| Crystal | Symmetry | System | Theory | Remark | Result | expt. |
|---|---|---|---|---|---|---|
| Tl2CdSnTe4 | I-42m | (100) surface, 8.7 Å film | PBE | - | ionization energy 5.4 eV | - |
| GaAl2N3 | P2 | O dopant on a N site (ON) (next to 2 Al and 2 Ga), sublattice concentration 1/12 | LDA | doubtful: it includes the strain energy of another functional's geometry | substitutional energy -0.8 eV | - |
| FeCoB2 | Amm2 | - | PBE | - | Hill-averaged Poisson ratio 0.291; polycrystalline longitudinal sound velocity 8.297 km s⁻¹; vt (polycrystal) 4.504 km s⁻¹; θD from the mean sound velocity 752.1 K | - |
| ordered Hg0.5Zn0.5Te(11-20) surface | R3m | 6.7 Å thick layer | HSE06 | - | EA 3.7 eV | - |
| BaBiO2Cl | Cmcm | - | MACE-MPA-0 (machine-learned potential) | - | formation enthalpy -2.2 eV per atom | - |
| VCoB2 | I-4m2 | - | vdW-DF-cx | - | calculated electronic band gap 0.0 eV | - |
| MgCu2SnSe4 | C2/m | - | PBEsol | - | N(E) within ~0.2 eV of EF 0.410 states/eV per atom | - |
| LiF | I4/mmm | Hg dopant on a Li site (HgLi), doped at 1 in 16, biaxially strained by +0.5% in the (001) plane | PBE | - | total spin moment ms of the cell 1 μ_B; largest local spin magnetic moment μ_spin 0.220 μ_B | - |
| Ta3W4Mo | Pmm2 | - | PET-OMat-S (machine-learned potential) | - | formation enthalpy 0.1 eV per atom | - |
| GeZrO4(010) surface | P21/m | 5.6 Å thick layer | MACE-MPA-0 (machine-learned potential) | - | γ_surf 1.0 J/m² | - |
| CoF2 | P42/mnm | - | PBE | - | a 4.736 Å; c-axis length 3.218 Å | a = 4.7, c = 3.19 Å (rutile) |
| rock-salt CsCl | Fm-3m | (110) surface, 12.2 Å film | MS2 | - | EA 0.9 eV | - |
| KRbSn2O3 | R-3m | - | PBEsol | - | calculated electronic band gap 1.0 eV | - |
| CaIn2 | P63/mmc | neutral antisite Ca on the In sublattice (CaIn), in the indium-rich limit, using a cell of 36 atoms | PW91 | doubtful: it includes the strain energy of another functional's geometry | energy of formation 2.9 eV | - |
| ordered Zr0.5Ti0.5N(11-20) surface | R-3m | 4.7 Å thick layer | PBEsol | - | γ_surf 3.0 J/m² | - |
| Pt3Au2Ag(010) surface | Amm2 | 4.2 Å thick layer | PBEsol | - | N(E) within ~0.2 eV of EF 1.223 states/eV per atom | - |